Simulation summary

Q: What does DFT-HSE06 give for the Se(C) defect in diamond (carbon) (charge +1, spin 1/2, about Cs symmetry, nucleus: C with 4 C at 1.54 to 1.57 Å, 2.95 Å from the atom with the most spin, mean of 2 alike)?
A: The carbon-13 contact hyperfine coupling is 37.9 MHz, the b(¹³C) (where A∥ = a + 2b) is 0.94 MHz, the site spin magnetisation (Voronoi-cell integration) is 0.012 electrons, the PAW-sphere s spin population of the atom is 0.005 electrons and the PAW-sphere p spin population of the atom is 0.004 electrons.